r2SCAN meta-GGA run on BaGa2Ge2O8 [P21/c, monoclinic] finished: cohesive energy = 5.15 eV per atom
DFT-LDA run on CaFeSi2O6 [C2/c, monoclinic] finished: spin moment of Fe = 3.32 μB